DFT results

Formula & Symmetry & Functional & Atomic volume [Å³/atom] \\
\hline
tetragonal La3 Rh1 Te2 & I4/mmm & r²SCAN+rVV10 & 32 \\
trigonal Ba3 O9 Pu1 Ti2 & P$\bar{3}$m1 & r2SCAN & 14 \\
K3Cu2MgF9 & P4/mmm & r2SCAN & 13 \\
hexagonal O9 Si3 Sr1 Zr1 & P$\bar{6}$c2 & r2SCAN & 14 \\